Computed values

Formula & Symmetry & Case & Functional & Remark & Result \\
\hline
Sr4RuGaO8 & Cmmm & neutral Sr interstitial, 28-atom cell & HSE06 & not the ground state; doubtful & theoretical largest gap near EF 1.808 eV \\
Zr₆CoRu₃Sn₆ & P-6 & - & r2SCAN & - & density ρ 8.476 g/cc; ⟨dNN⟩ 2.802 Å; unit-cell edge length a 7.435 Å; cell length c 6.637 Å; average distance from Co to its 9 nearest neighbors 2.791 Å; average distance from Ru to its 9 nearest neighbors 2.821 Å \\
Lu₅Si₃ & P6₃/mcm & neutral V_Si defect, 32-atom cell & r2SCAN & - & density of states N(E) averaged over approximately EF ± 0.4 eV 0.544 states/eV per atom \\
ScNiGe & Pnma & (010) slab, 6.1 Å film & LDA & - & theoretical energy band gap 0.00 eV \\
Ba₂IrO₃ & Immm & (100) slab, 7.7 Å film & r2SCAN+rVV10 & - & work function φ 3.06 eV \\
KNaHg₂Br₆ & R-3 & (11-20) slab, 7.1 Å film & HSE12+SOC & - & theoretical minimum vertical band gap 4.021 eV \\
ZrCoSi & P2₁/m & Al_Si defect (next to 3 Co and 6 Zr), 1 in 12 & r2SCAN & - & ΔE_sub 1.47 eV \\
ScInGa₂N₄ & C2/m & - & HSE03 & - & theoretical energy band gap 2.48 eV \\
Mg₄NiZn & Fmmm & Au_Mg defect (site 2 of 2), 1 in 16 & HSE12 & - & density of states N(E) averaged over approximately EF ± 0.4 eV 0.306 states/eV per atom \\
WMoSi₂ & P4mm & (110) slab, 13.4 Å film & optB86b-vdW & - & density of states N(E) averaged over approximately EF ± 0.2 eV 0.465 states/eV per atom \\
InGaAlN₃ & P6₃mc & neutral V_N defect (next to 1 Ga and 3 In), 48-atom cell, from the pure elements & PBEsol & - & E_f 1.37 eV \\
Nb₅Al & Cmmm & (010) slab, 20.4 Å film & LDA & - & work function φ 4.43 eV \\
CoPdSn2 & P-3m1 & (10-10) surface, 6.8 Å film & BLYP & - & density of states N(E) averaged over approximately EF ± 0.2 eV 0.666 states/eV per atom \\
InSc3O6 & Cm & Zn substituting for Sc (site 1 of 3), 11.1% Zn & r2SCAN & - & M_tot per cell 1 μ_B; maximum local spin moment 0.202 μ_B \\
Y₂Zn₆Ge₃ & P31m & neutral Geᵢ defect, 33-atom cell, from the pure elements & PBEsol & - & E_f 2.61 eV \\
HfNbTi3C5 & I4mm & (110) surface, 4.4 Å film & HSE12s & - & work function φ 3.39 eV \\